| Crystal | Symmetry | System | Theory | Remark | Result | measured |
|---|---|---|---|---|---|---|
| hemusite (Cu6SnMoS8) | - | +5.4% shear, axes [110] and [001] | r2SCAN meta-GGA | - | hole mass (harmonic mean over directions) 0.625 m_e; energy relative to the unstrained cell 5.904 meV/atom; shear stress 1.762 GPa | - |
| TlVBr6 | F-43m | - | r2SCAN meta-GGA | doubtful | hole mass (harmonic mean over directions) 1.185 m_e | - |
| tetragonal ordered Zn0.5Hg0.5S0.25Se0.75 | P-42_1m | - | r2SCAN meta-GGA | - | hole mass (harmonic mean over directions) 0.129 m_e; median energy of the optical transitions 4.177 eV | - |
| wurtzite GaP | P6_3mc | +2.25% shear, axes [1-100] and [11-20] | PBEsol+D3 | - | hole mass (harmonic mean over directions) 0.258 m_e; energy relative to the unstrained cell 1.629 meV/atom; shear stress 1.139 GPa | unstrained GaP (cubic, F-43m): hole mass = 0.6 m_e |
| triclinic ordered AgAlS0.5Te1.5 | P1 | ordering with P1 symmetry, 42% of pairs unlike | TASK | - | hole mass (harmonic mean over directions) 0.503 m_e | - |
| Li4Ba2SrCaP4 | C2/m | +0.75% uniaxial strain along [100] | r2SCAN meta-GGA | - | hole mass (harmonic mean over directions) 0.294 m_e | - |
| orthorhombic BaYLiTe3 | Cmcm | - | TASK | - | hole mass (harmonic mean over directions) 0.447 m_e | - |
| Pb4STe3 | R-3m | +3% biaxial strain in the (0001) plane, other dimensions held | r2SCAN meta-GGA | doubtful | hole mass (harmonic mean over directions) 0.210 m_e | - |
| rhombohedral Mg2LaTaO6 | R-3 | - | r2SCAN meta-GGA | doubtful | hole mass (harmonic mean over directions) 2.715 m_e | - |
| rhombohedral Al7P4Sb3 | R3 | - | DFT (PBEsol) | - | hole mass (harmonic mean over directions) 0.302 m_e; shear modulus (Hill average) 37.11 GPa; Young's modulus (Hill average) 94.62 GPa; elastic constant C11 126.1 GPa; elastic constant C12 45.34 GPa | - |
| monoclinic AuAgC4N4 | P2/c | - | DFT (PBEsol) | - | hole mass (harmonic mean over directions) 5.447 m_e | - |
| rhombohedral MgSc2HfO6 | R3 | - | HSE06 hybrid DFT | doubtful | hole mass (harmonic mean over directions) 1.309 m_e | - |